- wurtzite-stannite HgCu₂SiSe₄, substitutional Fe impurity at the Si site, 1 in 4: DFT (PBEsol) substitution energy 1.09 eV
- 4H-Ge in P63/mmc, V substituting for Ge (site 2 of 2), 1 in 32: r2SCAN meta-GGA (remark: doubtful: the moment doesn't fit the electron count, so bands are partly filled on this k-mesh) net spin moment of the cell 2.556 μB, largest spin moment on one atom 2.131 μB
- tetragonal NbBaAs in #129, neutral Ba self-interstitial, 48-atom cell, from the pure elements: DFT (PBEsol) defect formation energy 1.93 eV
- monoclinic IrSiTe(001) in #14, 5.8 Å film: r2SCAN meta-GGA surface energy 1.07 J/m²
- cubic ZnCuNiRh(110) in #216, 4.1 Å film: r2SCAN+rVV10 net moment 0.27 μB per atom
- chalcopyrite zinc tin antimonide, substitutional Mn impurity at the Sn site, 25% Mn: DFT-LDA (remark: doubtful: the moment doesn't fit the electron count, so bands are partly filled on this k-mesh) net spin moment of the cell 3.57 μB, largest spin moment on one atom 3.937 μB
- rhombohedral SnGe₅Si₈ in #160, neutral Si vacancy (site 8 of 8), 42-atom cell, from the pure elements: optB88-vdW (remark: doubtful: it includes the strain energy of another functional's geometry) defect formation energy 2.94 eV
- tetragonal CdLi₂SiS₄(100) in #82, 8.4 Å film: HSE06 hybrid DFT ionization potential 6.19 eV
- tetragonal MnMoNbTa in #99: mBEEF density of states within about 0.4 eV of the Fermi level 0.641 states/eV per atom
- rhombohedral In₃YTe₄ in #166, neutral In vacancy (site 1 of 2), 32-atom cell: r2SCAN+SOC density of states within about 0.4 eV of the Fermi level 0.302 states/eV per atom
- tetragonal CrW₃V₄ in #123: DFT (PBEsol) bulk modulus 256 GPa
- tetragonal Cu₄Pd₅W in #123, neutral Cu vacancy (site 2 of 2), 40-atom cell, from the pure elements: r2SCAN+SOC (remark: doubtful: it includes the strain energy of another functional's geometry) defect formation energy 1.30 eV